compound; system; theory; remark; binding energy of both co-adsorbed molecules before reaction, negative if bound [eV]; reaction energy after desorption of the gaseous product, relative to the separated reactants [eV]; reaction energy at the most stable site found, from separated reactants to separated products [eV]; reaction energy from separated reactants to adsorbed products, before desorption [eV]; energy cost of releasing both volatile products from the surface into the gas phase [eV]
low-cristobalite SiO2(101) with 4.9 single silanol groups per square nanometre; "reaction O-Ni(C5H5)* + H2O + H2O → O-Ni(OH)* + CpH + H2O (co-reactant's ligand exchange; following O-H* + NiCp2 → O-Ni(C5H5)* + CpH; the grafted Ni is bonded to one O of the surface), A = 1.63 nm² per surface cell"; RPBE//r2SCAN+rVV10; not checked against measurements; -0.62; 0.74; 0.73; -0.07; 0.82